First-principles data

formula  symmetry  theory  formation energy [eV/atom]
YSnVS5  P4/nmm, #129  r2SCAN+rVV10  -1.05